Simulation summary

[r2SCAN] L12 Co3Ta(221) slab: vacuum work function = 4.59 eV
[r2SCAN] WNb2C3(30-32) slab in P-62m: vacuum work function = 3.79 eV
[r2SCAN] Ga2Al2C in R-3m, (01-18) surface: vacuum work function = 4.03 eV
[r2SCAN] δ′-NbN in P63/mmc, (20-23) surface: vacuum work function = 3.48 eV [expt.: NbN (phase not stated): work function 3.92 eV]
[r2SCAN] ReW4B2P(001) slab in I4/mcm: vacuum work function = 4.52 eV
[r2SCAN+rVV10] PdLu2(105) slab in I4/mmm: vacuum work function = 3.38 eV
[r2SCAN] ZrMnAl in Imma, (013) surface: vacuum work function = 3.83 eV
[r2SCAN] molybdenum monoboride (MoB) in Pnma, (102) surface plane: vacuum work function = 4.51 eV
[r2SCAN] AgCuPd4(01-12) slab in P-3m1: vacuum work function = 5.02 eV
[r2SCAN] SnNi2Co2Mn2Ge(01-18) slab in R-3m: vacuum work function = 4.50 eV
[r2SCAN] PtNb2Te4(001) slab in C2/m: vacuum work function = 4.75 eV
[r2SCAN+rVV10] PtTe4(11-1) slab in C2/m: vacuum work function = 4.64 eV